Simulation summary

According to r2SCAN, V₃C [Cmcm] has a λ at the reflectance dip of 400 nm and a reflectance at the dip of 52 %.